Computed values

We ran DFT-PBEsol on monoclinic Bi3Te2S2 (space group C2/m, no. 12) and found that its heat of formation is -0.19 eV per atom.